Simulation summary

ωB97M-V//r2SCAN+rVV10 run on SOCl2 adsorbed on bare Si(100), with buckled dimers (p(2×2)), coverage 0.85 per nm², reacted: split into SO (on Si) and 2 × Cl (on Si), 2 S-Cl bonds opened (remark: the same calculation in r2SCAN+rVV10 missed its lab check; other products may be lower) finished: energy of reactive adsorption from the gas phase, negative for exothermic adsorption = -7.38 eV
HSE06-D3//r2SCAN+rVV10 run on acetic acid adsorbed on α-cristobalite SiO2(101) with 2.4 OSiMe3 and 2.4 OH per nm², coverage 0.61 per nm², reacted: C3H7O2 (with CH3 from the surface, on Si) (remark: not checked against measurements; one of several forms of this termination; other products may be lower) finished: energy of reactive adsorption from the gas phase, negative for exothermic adsorption = -1.13 eV